Simulation summary

## amorphous SiO2 with 4.1 F per nm², etch step (*O)2SiF2 + Cl2(g) → (*O)SiClF2 + *OCl (Cl2 breaking the Si-O back bond; once the site has reacted with 1 HF), at a site where one Si atom starts bonded to F at 1.56, F at 1.57, O at 1.60, O at 1.60 Å, 1.45 nm² cell
ωB97M-V//r²SCAN+rVV10 with a CCSD(T) cluster correction results
remark: r2SCAN+rVV10 missed its lab check on barriers; a lower path may exist; one patch of a glass that a learned potential made; one site of one small amorphous model; the surface is metastable, as it has a lower form
barrier height measured from the adsorbed state: 3.78 eV
transition state energy with respect to the separated reactants: 3.49 eV
backward reaction barrier: 2.13 eV
overall barrier (largest rise from any state to a later one): 3.78 eV